DFT results

Q: What does transition-state theory on ωB97M-V//PBE0-D3(BJ) with Lindemann falloff give for the gas-phase reaction cyclo[CH(SiH3)CHCHCHCH] → CpH + SiH2 (remark: this method missed its lab check on main-group rates)?
A: The log10 of the rate constant in s⁻¹ (300 °C, in 100 Pa of N2) is -12.6.

Task: estimate the BEEF-vdW + harmonic transition-state theory on rescaled rev-vdW-DF2 geometries and vibrations result for near-surface diffusion of atomic O into the Cu(100) slab (1.7 oxygen atoms nm⁻², surface to subsurface (depth ≤ 2.15 Å), most stable site in each region).
Answer: log10 of the rate constant in s⁻¹ (200 °C) -10.3, log10 of the rate constant in s⁻¹ (300 °C) -6.3 and log10 of the rate constant in s⁻¹ (400 °C) -3.4

Task: estimate the rev-vdW-DF2 + harmonic transition-state theory result for near-surface diffusion of atomic C into the Pd(111) slab (1.7 carbon atoms nm⁻², surface to subsurface (depth ≤ 2.15 Å), most stable site in each region).
Answer: log10 of the rate constant in s⁻¹ (200 °C) 9.8, log10 of the rate constant in s⁻¹ (300 °C) 10.4 and log10 of the rate constant in s⁻¹ (400 °C) 10.7

Task: estimate the BEEF-vdW + harmonic transition-state theory on rescaled rev-vdW-DF2 geometries and vibrations result for O out-diffusion at the Al/Co-terminated CoAl(110) surface (oxygen at 1.5 atoms per nm², moving from its lowest energy minimum at depths of 2.15 to 4.3 Å to its lowest at depths up to 2.15 Å) (remark: not checked against measurements; almost no barrier, so only a formal rate).
Answer: log10 of the rate constant in s⁻¹ (200 °C) 12.9, log10 of the rate constant in s⁻¹ (300 °C) 12.9 and log10 of the rate constant in s⁻¹ (400 °C) 12.9

Q: What does transition-state theory on ωB97M(2)//ωB97M-V with Lindemann falloff give for the gas-phase reaction BH3 → BH + H2 (remark: the same calculation in ωB97M-V missed its lab check on main-group rates)?
A: The log10 of the rate constant in s⁻¹ (300 °C, in 100 Pa of N2) is -22.2.

Task: estimate the r2SCAN+rVV10 + harmonic transition-state theory on rescaled rev-vdW-DF2 geometries and vibrations result for near-surface diffusion of atomic N into the Mo(111) slab (1.9 nitrogen atoms nm⁻², surface to subsurface (depth ≤ 2.15 Å), most stable site in each region).
Answer: log10 of the rate constant in s⁻¹ (200 °C) -21.3, log10 of the rate constant in s⁻¹ (300 °C) -15.3 and log10 of the rate constant in s⁻¹ (400 °C) -11.2

Task: estimate the transition-state theory on r2SCAN+rVV10 result for the reaction Si-H + HF → Si-F + H2 of one molecule with one Si-H bond in hydrogenated amorphous silicon (a-Si:H) containing 10% hydrogen (H₁₂Si₁₀₈ supercell) (at one 1.5 Å bond picked for a low product, with the attacked Si bonded to 1 H and 3 Si, and the leaving H to 1 Si) (remark: not checked against measurements; a learned potential made the glass; may be several orders of magnitude too high; no tunnelling or back reaction).
Answer: log10 of the rate constant in s⁻¹ (once the molecule is beside the bond, 25 °C) -10.7

Q: What does BEEF-vdW + harmonic transition-state theory on rescaled rev-vdW-DF2 geometries and vibrations give for inward diffusion of C at the Rh(111) surface (1.8 C atoms/nm², from its most stable site up to 2.15 Å deep to that 2.15 to 4.3 Å deep)?
A: The log10 of the rate constant in s⁻¹ (200 °C) is -12.4, the log10 of the rate constant in s⁻¹ (300 °C) is -8.0 and the log10 of the rate constant in s⁻¹ (400 °C) is -4.9.

Task: estimate the BEEF-vdW + harmonic transition-state theory on rescaled rev-vdW-DF2 geometries and vibrations result for near-surface C migration away from the bulk at stepped Ir(211) (1.4 C/nm², subsurface (≤ 2.15 Å deep) → surface, most stable site of each).
Answer: log10 of the rate constant in s⁻¹ (200 °C) 12.3, log10 of the rate constant in s⁻¹ (300 °C) 12.4 and log10 of the rate constant in s⁻¹ (400 °C) 12.5

Task: estimate the BEEF-vdW + harmonic transition-state theory on rescaled rev-vdW-DF2 geometries and vibrations result for near-surface diffusion of atomic N into the Ru(0001) slab (nitrogen at 1.7 atoms per nm², moving from its lowest energy minimum at depths up to 2.15 Å to its lowest at depths of 2.15 to 4.3 Å).
Answer: log10 of the rate constant in s⁻¹ (200 °C) -12.0, log10 of the rate constant in s⁻¹ (300 °C) -7.6 and log10 of the rate constant in s⁻¹ (400 °C) -4.6

Q: What does rev-vdW-DF2 + harmonic transition-state theory give for inward diffusion of O at the Si-terminated Mo3Si(110) surface (the most weakly bound atom of an adsorbed layer of 4.4 O atoms/nm² (3 per cell), with the others left on the surface, from its most stable site on the surface to that up to 2.15 Å deep) (remark: not checked against measurements; the saddle leads to a state with a displaced host atom)?
A: The log10 of the rate constant in s⁻¹ (200 °C) is -5.3, the log10 of the rate constant in s⁻¹ (300 °C) is -2.2 and the log10 of the rate constant in s⁻¹ (400 °C) is 0.1.

Task: estimate the RPBE + harmonic transition-state theory on rescaled rev-vdW-DF2 geometries and vibrations result for outward diffusion of O at the Al/Ni-terminated NiAl(110) surface (the most weakly bound atom of an adsorbed layer of 10.0 O atoms/nm² (7 per cell), with the others left on the surface, from its most stable site up to 2.15 Å deep to that on the surface) (remark: not checked against measurements; the saddle leads to a state with another adatom moved).
Answer: log10 of the rate constant in s⁻¹ (200 °C) 4.6, log10 of the rate constant in s⁻¹ (300 °C) 6.0 and log10 of the rate constant in s⁻¹ (400 °C) 6.9

Task: estimate the transition-state theory on CCSD(T)//ωB97M-V with Lindemann falloff result for the gas-phase reaction AlH2F → AlF + H2 (remark: the same calculation in ωB97M-V missed its lab check on main-group rates).
Answer: log10 of the rate constant in s⁻¹ (300 °C, in 100 Pa of N2) -19.0

Task: estimate the rev-vdW-DF2 + harmonic transition-state theory result for outward hopping of B at the Al termination of Al₃Ta(110) (boron at 1.4 atoms per nm², moving from its lowest energy minimum at depths of 2.15 to 5 Å to its lowest at depths up to 2.15 Å) (remark: not checked against measurements).
Answer: log10 of the rate constant in s⁻¹ (200 °C) -9.9, log10 of the rate constant in s⁻¹ (300 °C) -5.8 and log10 of the rate constant in s⁻¹ (400 °C) -3.0

Task: estimate the transition-state theory on PBE0-D3(BJ) with Lindemann falloff result for the gas-phase reaction BHI2 → BI + HI (remark: the same calculation in ωB97M-V missed its lab check on main-group rates; the saddle lies below the separated products).
Answer: log10 of the rate constant in s⁻¹ (300 °C, in 100 Pa of N2) -19.9

Q: What does rev-vdW-DF2 + harmonic transition-state theory give for inward migration of S at the RuAl(100) surface with Al termination (sulfur at 1.4 atoms per nm², moving from its lowest energy minimum at depths up to 2.15 Å to its lowest at depths of 2.15 to 4.3 Å) (remark: not checked against measurements; a host atom moved far off its site; metastable, as a structure with a displaced host atom lies over 1 eV lower; the saddle leads to a state with a displaced host atom)?
A: The log10 of the rate constant in s⁻¹ (200 °C) is 0.6, the log10 of the rate constant in s⁻¹ (300 °C) is 2.7 and the log10 of the rate constant in s⁻¹ (400 °C) is 4.2.

Q: What does BEEF-vdW + harmonic transition-state theory on rescaled rev-vdW-DF2 geometries and vibrations give for inward migration of C at the IrSi(011) surface with Si termination (axes b < a < c, 1.3 C atoms/nm², from its most stable site on the surface to that up to 2.15 Å deep) (remark: not checked against measurements)?
A: The log10 of the rate constant in s⁻¹ (200 °C) is -3.8, the log10 of the rate constant in s⁻¹ (300 °C) is -0.8 and the log10 of the rate constant in s⁻¹ (400 °C) is 1.2.

Q: What does transition-state theory on r2SCAN+rVV10 give for the reaction Si-C + H2O → Si-OH + H-C of one molecule with one Si-C bond in amorphous silicon oxycarbide with 9% C and no H (modelled as Si42C10O64) (at one 1.94 Å bond picked for a low transition state, with the attacked Si bonded to 3 O and 1 C, and the leaving C to 4 Si at angles of 106°, 110° and 114° to the bond) (remark: not checked against measurements; the glass is a bond-switching model; may be several orders of magnitude too high; no tunnelling or back reaction)?
A: The log10 of the rate constant in s⁻¹ (once the molecule is beside the bond, 25 °C) is -5.2 and the log10 of the rate per bond in s⁻¹ (in equilibrium with the gas at 1 bar, 25 °C) is -5.2.

Q: What does transition-state theory on ωB97M-V//PBE0-D3(BJ) with Lindemann falloff give for the gas-phase reaction SiF3CH3 → CH3F + SiF2 (remark: this method missed its lab check on main-group rates)?
A: The log10 of the rate constant in s⁻¹ (300 °C, in 100 Pa of N2) is -31.7.

Q: What does transition-state theory on r2SCAN+rVV10 give for the reaction Si-C + HF → Si-F + H-C of one molecule with one Si-C bond in Si₄₀O₄₀N₁₈C₁₀H₁₄ model of amorphous SiOCN with 11 at.% hydrogen (at one 1.98 Å bond picked for a low transition state, with the attacked Si bonded to 2 O, 1 N and 1 C, and the leaving C to 2 H and 2 Si at angles of 97°, 109° and 140° to the bond) (remark: not checked against measurements; the glass is a bond-switching model; may be several orders of magnitude too high; no tunnelling or back reaction)?
A: The log10 of the rate constant in s⁻¹ (once the molecule is beside the bond, 25 °C) is -4.7 and the log10 of the rate per bond in s⁻¹ (in equilibrium with the gas at 1 bar, 25 °C) is -4.7.

Task: estimate the BEEF-vdW + harmonic transition-state theory on rescaled rev-vdW-DF2 geometries and vibrations result for inward diffusion of B at the Si-terminated CoSi2(111) surface (2.0 B atoms/nm², from its most stable site on the surface to that up to 2.58 Å deep) (remark: not checked against measurements; the thin clean slab is slightly more stable with its upper planes slid).
Answer: log10 of the rate constant in s⁻¹ (200 °C) -1.4, log10 of the rate constant in s⁻¹ (300 °C) 1.1 and log10 of the rate constant in s⁻¹ (400 °C) 2.8

Q: What does transition-state theory on r2SCAN+rVV10 give for the reaction Al-O + H2O → Al-OH + H-O of one molecule with one Al-O bond in amorphous HfAl₂O₅ network (reaction at Al in 4-fold O coordination, cleaving a representative 1.77 Å bond to O that is linked to 2 Al and 1 Hf at 113° and 142° to the cleaved bond) (remark: not checked against measurements; a learned potential made the glass; other bonds change too; may be several orders of magnitude too high; the search is unsure in glasses with a metal; includes the molecule's move from another atom, where it may react more easily; rough, as the saddle's unstable mode wasn't resolved; the attacked bond doesn't fully break; a higher saddle may lie on the way; no tunnelling or back reaction)?
A: The log10 of the rate constant in s⁻¹ (once the molecule is beside the bond, 25 °C) is -0.5.

Q: What does transition-state theory on r2SCAN+rVV10 give for the reaction Si-O + HF → Si-F + H-O of one molecule with one Si-O bond in porous organosilicate glass (SiCOH) with two methyl groups to three Si (modelled as Si27C18O45H54) (at one 1.63 Å bond picked for a low product, with the attacked Si bonded to 3 O and 1 C, and the leaving O to 2 Si at an angle of 138° to the bond) (remark: not checked against measurements; the glass is a bond-switching model; may be several orders of magnitude too high; the highest of 2 saddles; no tunnelling or back reaction)?
A: The log10 of the rate constant in s⁻¹ (once the molecule is beside the bond, 25 °C) is -7.4 and the log10 of the rate per bond in s⁻¹ (in equilibrium with the gas at 1 bar, 25 °C) is -8.5.

Task: estimate the transition-state theory on r2SCAN+rVV10 result for the reaction Si-Si + H2O → Si-OH + H-Si of one molecule with one Si-Si bond in hydrogenated amorphous silicon carbide (SiC:H) with 42% H (modelled as Si40C44H60) (at one 2.49 Å bond picked for a low product, with the attacked Si bonded to 1 H, 2 C and 1 Si, and the leaving Si to 3 C and 1 Si at angles of 98°, 107° and 135° to the bond) (remark: not checked against measurements; the glass is a bond-switching model; may be several orders of magnitude too high; no tunnelling or back reaction).
Answer: log10 of the rate constant in s⁻¹ (once the molecule is beside the bond, 25 °C) -20.4 and log10 of the rate per bond in s⁻¹ (in equilibrium with the gas at 1 bar, 25 °C) -23.8

Q: What does r2SCAN+rVV10 + harmonic transition-state theory on rescaled rev-vdW-DF2 geometries and vibrations give for O in-diffusion at Si-terminated C54 TiSi₂(111) (axes a < b < c, the most weakly bound atom of an adsorbed layer of 4.4 O atoms/nm² (3 per cell), with the others left on the surface, from its most stable site on the surface to that up to 2.15 Å deep) (remark: not checked against measurements; the clean surface is partly reconstructed)?
A: The log10 of the rate constant in s⁻¹ (200 °C) is -3.9, the log10 of the rate constant in s⁻¹ (300 °C) is -1.0 and the log10 of the rate constant in s⁻¹ (400 °C) is 1.0.

Task: estimate the transition-state theory on ωB97M-V//PBE0-D3(BJ) with Lindemann falloff result for the gas-phase reaction AlH3 → AlH + H2 (remark: this method missed its lab check on main-group rates).
Answer: log10 of the rate constant in s⁻¹ (300 °C, in 100 Pa of N2) -13.6

Q: What does transition-state theory on r2SCAN+rVV10 give for the reaction Si-O + HCl → Si-Cl + H-O of one molecule with one Si-O bond in FSG (SiOF) with 7 at.% F (modeled as Si₃₆F₈O₆₈) (for one representative 1.6 Å Si–O bond, attacked Si coordinated by 3 O and 1 F, leaving O by 2 Si, Si–O–Si angle 136°) (remark: not checked against measurements; the glass is a bond-switching model; may be several orders of magnitude too high; the highest of 2 saddles; no tunnelling or back reaction)?
A: The log10 of the rate constant in s⁻¹ (once the molecule is beside the bond, 25 °C) is -0.7 and the log10 of the rate per bond in s⁻¹ (in equilibrium with the gas at 1 bar, 25 °C) is -23.2.

Task: estimate the transition-state theory on ωB97M-V//PBE0-D3(BJ) with Lindemann falloff result for the gas-phase reaction Al(CH3CH(CH2)CH3)2(acac) → Al(CH3CH(CH2)CH3)(acac)(CH3) + CH3CHCH2 (acac: acetylacetonate) (remark: this method missed its lab check on main-group rates).
Answer: log10 of the rate constant in s⁻¹ (300 °C, in 100 Pa of N2) -8.7

Q: What does BEEF-vdW + harmonic transition-state theory on rescaled rev-vdW-DF2 geometries and vibrations give for inward diffusion of O at the Si-terminated TaSi2(10-12) surface (the most weakly bound atom of an adsorbed layer of 4.9 O atoms/nm² (5 per cell), with the others left on the surface, from its most stable site on the surface to that up to 2.15 Å deep) (remark: not checked against measurements; the saddle leads to a state with a displaced host atom)?
A: The log10 of the rate constant in s⁻¹ (200 °C) is -3.7, the log10 of the rate constant in s⁻¹ (300 °C) is -0.8 and the log10 of the rate constant in s⁻¹ (400 °C) is 1.3.

Q: What does transition-state theory on CCSD(T)//PBE0-D3(BJ) with Lindemann falloff give for the gas-phase reaction Nb(N(CH3)2)5 → Nb(CH3NCH2)(N(CH3)2)3 + HN(CH3)2 (remark: the same calculation in ωB97M-V missed its lab check on main-group rates)?
A: The log10 of the rate constant in s⁻¹ (300 °C, in 100 Pa of N2) is 1.4.

Q: What does transition-state theory on r2SCAN-D4//PBE0-D3(BJ) with Lindemann falloff give for the gas-phase reaction CH3OH → HCHO + H2 (remark: the same calculation in ωB97M-V missed its lab check on main-group rates)?
A: The log10 of the rate constant in s⁻¹ (300 °C, in 100 Pa of N2) is -19.3.

Task: estimate the transition-state theory on CCSD(T)//PBE0-D3(BJ) with Lindemann falloff result for the gas-phase reaction Al(CH3CH(CH2)CH3)2(N(CH3)2) → Al(CH3CH(CH2)CH3)(N(CH3)2)(CH3) + CH3CHCH2 (remark: the same calculation in ωB97M-V missed its lab check on main-group rates).
Answer: log10 of the rate constant in s⁻¹ (300 °C, in 100 Pa of N2) -3.8